SrAlS2F (No. 123) was studied in PET-MAD-S 1.6 (machine-learned potential), where its formation enthalpy equals -2.37 eV per atom.

Within TPSS, BiSbO4 (Cmmm) (remark: doubtful: it includes the strain energy of another functional's geometry) is found to have a formation enthalpy of -1.34 eV per atom.

Ti2SiGe3 (P3m1) was studied in DFT-PBE, where its formation enthalpy equals 0.35 eV per atom.

ZrWMo2N4 (No. 10) was studied in DFT-r2SCAN, where its formation enthalpy equals -0.74 eV per atom.

Within PET-OMat-S (machine-learned potential), Re2S3Te (No. 44) (remark: doubtful: it includes the strain energy of another functional's geometry) is found to have a formation enthalpy of -0.16 eV per atom.

Fe5Co6Pt2Ni (No. 99) was studied in DFT-PBE (remark: doubtful: it includes the strain energy of another functional's geometry), where its formation enthalpy equals -0.05 eV per atom.

Ga3AsSb2 (No. 44) was studied in revPBE+D3(BJ), where its formation enthalpy equals -0.12 eV per atom.

Al4PAs3 (No. 38) was studied in DFT-r2SCAN, where its formation enthalpy equals -0.66 eV per atom.

Nb4V2C3 (No. 12) was studied in DFT-PBE, where its formation enthalpy equals -0.49 eV per atom.

CdSn5O6 (P4mm) was studied in PBE+D3(BJ), where its formation enthalpy equals -1.23 eV per atom.

Within PET-OMat-S (machine-learned potential), CuZn2AlSe4 (No. 121) is found to have a formation enthalpy of -0.67 eV per atom.

Within DFT-PBE, HfZrMo2N4 (No. 5) (remark: doubtful: it includes the strain energy of another functional's geometry) is found to have a formation enthalpy of -0.98 eV per atom.

Ni3Pd (No. 187) was studied in WC (remark: doubtful: it includes the strain energy of another functional's geometry), where its formation enthalpy equals 0.13 eV per atom.

Within DFT-PBE, In3Ga2As2Sb3 (No. 8) (remark: doubtful: it includes the strain energy of another functional's geometry) is found to have a formation enthalpy of -0.15 eV per atom.

Within DFT-PBEsol, HfTiN2 (No. 160) is found to have a formation enthalpy of -1.58 eV per atom.

Within RPBE, anti-K2NiF4-type Ca4Sb2O is found to have a formation enthalpy of -1.66 eV per atom.